Simulation summary

Calculations on Sr2Sb2O7 weberite ((001) biaxial strain, ε = -1.6%) with MACE-MPA-0 (machine-learned potential) yield a ΔE vs. the undeformed cell of 6.524 meV per atom and a direction-averaged in-plane stress σip (positive for tension) of -4.759 GPa.
With DFT (PBEsol), we obtain for MgZnSeTe (space group R3m) (+1.6% biaxial strain in the (0001) plane, other dimensions held) a ΔE vs. the undeformed cell of 4.248 meV per atom and a direction-averaged in-plane stress σip (positive for tension) of 1.774 GPa.
Calculations on InAl4PAs4 (space group R3m) (+1.5% uniaxial strain along [0001], other dimensions held) with r2SCAN meta-GGA yield a ΔE vs. the undeformed cell of 2.424 meV per atom and a uniaxial stress (+ tensile, − compressive) of 2.189 GPa.
With GFN1-xTB (tight binding), we obtain for C1 Si7 (space group Pmm2, orthorhombic) (uniaxially strained by +2.4% along [010]) a ΔE vs. the undeformed cell of 4.823 meV per atom and a uniaxial stress (+ tensile, − compressive) of 3.353 GPa.
With DFT (PBEsol), we obtain for NaAuBaTeSe (space group P2) (-0.8% uniaxial strain along [010]) a ΔE vs. the undeformed cell of 0.121 meV per atom and a uniaxial stress (+ tensile, − compressive) of -0.153 GPa.
Calculations on Bi1 K2 Na1 (space group P63/mmc, hexagonal) (-3% (0001) biaxial strain, out-of-plane dimension fixed) with r2SCAN-L yield a ΔE vs. the undeformed cell of 10.42 meV per atom and a direction-averaged in-plane stress σip (positive for tension) of -1.310 GPa.
With DFT (PBEsol), we obtain for rutile GeO2 (space group P42/mnm, tetragonal) (sheared by +3.6% between the [001] and [100] axes) a ΔE vs. the undeformed cell of 5.397 meV per atom and a shearing stress of 5.086 GPa.
With SevenNet-0 (machine-learned potential), we obtain for B2S3 (space group Cmc21) (+1% uniaxial strain along [100]) a ΔE vs. the undeformed cell of 0.462 meV per atom and a uniaxial stress (+ tensile, − compressive) of 0.978 GPa.
Calculations on Al4 As1 Sb3 (space group P3m1, trigonal) (uniaxially strained by -1.5% along [0001]) with DFT (PBEsol) yield a ΔE vs. the undeformed cell of 2.096 meV per atom and a uniaxial stress (+ tensile, − compressive) of -1.589 GPa.
Calculations on GeSi3 (space group R3m) (+1.6% biaxial strain in the (0001) plane) with Tersoff (force field) yield a ΔE vs. the undeformed cell of 6.675 meV per atom and a direction-averaged in-plane stress σip (positive for tension) of 3.171 GPa.
Calculations on Ga1 Mn1 Rh2 (space group Fm-3m, cubic) (+1.5% strain along [001], no Poisson relaxation) with MACE-MPA-0 (machine-learned potential) yield a ΔE vs. the undeformed cell of 2.433 meV per atom and a uniaxial stress (+ tensile, − compressive) of 3.634 GPa.
Calculations on Cu1 Lu1 O2 (space group R-3m, rhombohedral) ((10-10) biaxial strain, ε = +2%) with DFT-LDA yield a ΔE vs. the undeformed cell of 9.975 meV per atom and a direction-averaged in-plane stress σip (positive for tension) of 5.792 GPa.
With bond-order (force field), we obtain for wurtzite CdSe (space group P63mc, hexagonal) (uniaxially strained by -1.5% along [11-20]) a ΔE vs. the undeformed cell of 1.216 meV per atom and a uniaxial stress (+ tensile, − compressive) of -0.966 GPa.
Calculations on D022 TaNi3 ((001) biaxial strain, ε = -1.2%) with PET-OMat-S (machine-learned potential) yield a ΔE vs. the undeformed cell of 3.623 meV per atom and a direction-averaged in-plane stress σip (positive for tension) of -3.986 GPa.
With r2SCAN+rVV10, we obtain for orthorhombic SnSe (space group Pnma, orthorhombic) (uniaxially strained by -1.6% along [100]) a ΔE vs. the undeformed cell of 1.019 meV per atom and a uniaxial stress (+ tensile, − compressive) of -0.753 GPa.
With r2SCAN meta-GGA, we obtain for Ba2 Cd3 Ge4 Mg1 (space group C222, orthorhombic) ((001) biaxial strain, ε = +1%) a ΔE vs. the undeformed cell of 1.398 meV per atom and a direction-averaged in-plane stress σip (positive for tension) of 0.824 GPa.
Calculations on Mo1 Ta10 W1 (space group C2/m, monoclinic) ((001) biaxial strain, ε = -1.5%) with EAM (force field) yield a ΔE vs. the undeformed cell of 8.162 meV per atom and a direction-averaged in-plane stress σip (positive for tension) of -5.015 GPa.
Calculations on Ca1 H4 K1 Rb1 (space group I4mm, tetragonal) (sheared by +5.4% between the [001] and [100] axes) with DFT (PBEsol) yield a ΔE vs. the undeformed cell of 2.089 meV per atom and a shearing stress of 0.626 GPa.
With DFT (PBEsol), we obtain for Hg1 Mg1 Se4 Zn2 (space group P-4m2, tetragonal) ((001) biaxial strain, ε = -3%) a ΔE vs. the undeformed cell of 8.510 meV per atom and a direction-averaged in-plane stress σip (positive for tension) of -1.884 GPa.
With DFT (PBEsol), we obtain for Al1 B7 N8 (space group P3m1, trigonal) ((0001) biaxial strain, ε = +0.5%) a ΔE vs. the undeformed cell of 0.807 meV per atom and a direction-averaged in-plane stress σip (positive for tension) of 4.444 GPa.
With DFT (PBEsol), we obtain for Al1 O4 W1 (space group C2/m, monoclinic) ((001) biaxial strain, ε = -2%) a ΔE vs. the undeformed cell of 10.11 meV per atom and a direction-averaged in-plane stress σip (positive for tension) of -8.222 GPa.
Calculations on MgHgTe2 (space group P-4m2) (+0.5% biaxial strain in the (001) plane) with DFT (PBEsol) yield a ΔE vs. the undeformed cell of 0.194 meV per atom and a direction-averaged in-plane stress σip (positive for tension) of 0.183 GPa.
Calculations on CrB-type NbB (sheared by +3% between the [001] and [010] axes) with PET-OMAD-S (machine-learned potential) yield a ΔE vs. the undeformed cell of 4.958 meV per atom and a shearing stress of 4.688 GPa.
With r2SCAN meta-GGA, we obtain for full-Heusler TaFe2Al (space group Fm-3m, cubic) ((110) biaxial strain, ε = +0.8%) a ΔE vs. the undeformed cell of 2.425 meV per atom and a direction-averaged in-plane stress σip (positive for tension) of 3.926 GPa.
With BEEF-vdW, we obtain for Ta3Nb3As3Sb2P (space group C2) (-2.25% biaxial strain in the (001) plane) a ΔE vs. the undeformed cell of 22.68 meV per atom and a direction-averaged in-plane stress σip (positive for tension) of -8.853 GPa.
Calculations on C1 Si7 Sn2 (space group R3m, rhombohedral) ((0001) biaxial strain, ε = +0.75%) with GFN1-xTB (tight binding) yield a ΔE vs. the undeformed cell of 1.094 meV per atom and a direction-averaged in-plane stress σip (positive for tension) of 1.180 GPa.
With DFT (PBEsol), we obtain for MgZn2In2Se6 (space group P1) (-2% biaxial strain in the (100) plane) a ΔE vs. the undeformed cell of 4.428 meV per atom and a direction-averaged in-plane stress σip (positive for tension) of -1.391 GPa.
Calculations on Ca1 F6 La1 Na1 (space group P3, trigonal) ((0001) biaxial strain, ε = -1%) with r2SCAN+SOC yield a ΔE vs. the undeformed cell of 1.070 meV per atom and a direction-averaged in-plane stress σip (positive for tension) of -1.303 GPa.
With r2SCAN meta-GGA, we obtain for Ba1 Cu2 Ge1 Se4 (space group I222, orthorhombic) ((001) biaxial strain, ε = -1.5%) a ΔE vs. the undeformed cell of 2.641 meV per atom and a direction-averaged in-plane stress σip (positive for tension) of -1.087 GPa.
Calculations on As1 Bi3 Ga3 In1 (space group Amm2, orthorhombic) ((001) biaxial strain, ε = -0.5%) with r2SCAN+rVV10 yield a ΔE vs. the undeformed cell of 0.318 meV per atom and a direction-averaged in-plane stress σip (positive for tension) of -0.348 GPa.
Calculations on Cd3 Te4 Zn1 (space group Amm2, orthorhombic) (uniaxially strained by -1.5% along [100]) with DFT (PBEsol) yield a ΔE vs. the undeformed cell of 1.024 meV per atom and a uniaxial stress (+ tensile, − compressive) of -0.674 GPa.
Calculations on HfZrO4 (space group I-4m2) (-1.5% biaxial strain in the (001) plane) with DFT (PBEsol) yield a ΔE vs. the undeformed cell of 5.614 meV per atom and a direction-averaged in-plane stress σip (positive for tension) of -4.110 GPa.